Simulation summary

With r²SCAN on HSE06 geometries, we obtain for N on O's site next to Y on Hf's site in monoclinic HfO2 [P21/c] (charge +3, spin 1/2, on the O site with 3 Hf at a mean 2.08 Å, about C1 symmetry, nucleus: Hf with 7 O at 2.03 to 2.31 Å, 3.08 Å from the atom with the most spin) a net spin on the atom (in its Voronoi cell) of 0.010 electrons.
Calculations on a defect pair of Ge incorporated on the Si sublattice and F incorporated on the C sublattice (Ge$_{\mathrm{Si}}$–F$_{\mathrm{C}}$) in 4H-silicon carbide (4H polytype, charge 0, spin 1/2, on the hexagonal site of Si and the quasi-cubic site of C, about C1 symmetry, nucleus: C with 4 Si at 1.87 to 1.90 Å, 4.41 Å from the atom with the most spin) with r²SCAN on HSE06 geometries yield a net spin on the atom (in its Voronoi cell) of 0.018 electrons.